Computed values

hexagonal Mn3Ge [P63/mmc] was studied in DFT (r2SCAN), where its average Bader charge of Mn equals 0.28 e and its average Bader charge of Ge equals -0.84 e.
Within hybrid DFT (HSE06), C14H12BrNO4 [C2] is found to have a calculated minimum direct energy gap of 4.58 eV and a calculated band gap in the presence of spin-orbit coupling of 4.58 eV.